{"compound": "amorphous 1:2:1 indium-gallium-zinc oxide", "system": "O atom (neighbours Ga at 1.86 Å (which has 4 O), Ga at 1.88 Å (4 O), Zn at 1.90 Å (3 O); 2.85 Å from the defect) at an O vacancy (charge +2; the missing O was bonded to 1 In, 1 Ga and 2 Zn; nearest metals Ga at 2.5 Å, In at 2.6 Å, Zn at 2.6 Å, Zn at 3.4 Å and Ga at 3.5 Å)", "method": "r2SCAN meta-GGA", "remark": "not checked against measurements; a learned potential made the glass; without the cell's charged background, about 0.2 eV higher per unit of positive charge; with the core hole its sign may differ", "initial-state O 1s core-level shift (CLS) from the mean O binding energy in the defect-free film [eV]": 0.81, "defect-induced initial-state shift in the O 1s binding energy of the same atom [eV]": 0.81}
{"compound": "amorphous In-Ga-Zn oxide (In:Ga:Zn = 10:1:1)", "system": "O atom (bonded to 3 In; 3.55 Å from the defect) at an O vacancy holding two H (charge +2; as one H on metal and a hydroxyl; the missing O was bonded to 3 In and 1 Ga; nearest metals Ga at 1.8 Å, In at 2.2 Å, In at 2.5 Å, In at 2.8 Å and In at 3.6 Å)", "method": "r2SCAN meta-GGA", "remark": "not checked against measurements; a learned potential made the glass; includes a lasting rearrangement of the glass; without the cell's charged background, about 0.2 eV higher per unit of positive charge; with the core hole its sign may differ", "initial-state O 1s core-level shift (CLS) from the mean O binding energy in the defect-free film [eV]": -0.10, "defect-induced initial-state shift in the O 1s binding energy of the same atom [eV]": 0.12}
{"compound": "amorphous Ga-Zn oxide (Ga:Zn = 5:1)", "system": "O atom (bonded to 2 Ga and 1 Zn; 3.06 Å from the defect) at an O vacancy holding one H (charge +1; as H on metal; the missing O was bonded to 2 Ga and 1 Zn; nearest metals Ga at 2.0 Å, Ga at 2.0 Å, Zn at 2.6 Å, Ga at 3.1 Å and Ga at 3.3 Å)", "method": "r2SCAN meta-GGA", "remark": "not checked against measurements; a learned potential made the glass; without the cell's charged background, about 0.2 eV higher per unit of positive charge; with the core hole its sign may differ", "initial-state O 1s core-level shift (CLS) from the mean O binding energy in the defect-free film [eV]": 0.46, "defect-induced initial-state shift in the O 1s binding energy of the same atom [eV]": 0.36}
{"compound": "amorphous 3:1:1 indium-gallium-zinc oxide", "system": "O atom (bonded to 2 In, 1 Ga and 1 Zn; 2.82 Å from the defect) at an O vacancy holding one H (charge -1; as H on metal; the missing O was bonded to 2 In and 2 Zn; nearest metals Zn at 1.7 Å, Zn at 1.9 Å, In at 2.4 Å, Zn at 2.5 Å and Ga at 3.2 Å)", "method": "r2SCAN meta-GGA", "remark": "not checked against measurements; a learned potential made the glass; it may ionize in a larger cell; metals trap two of the electrons, and in HSE06 such forms are almost never as stable as charge +1; includes a lasting rearrangement of the glass; without the cell's charged background, about 0.2 eV higher per unit of positive charge; with the core hole its sign may differ", "initial-state O 1s core-level shift (CLS) from the mean O binding energy in the defect-free film [eV]": 0.26, "defect-induced initial-state shift in the O 1s binding energy of the same atom [eV]": 0.06}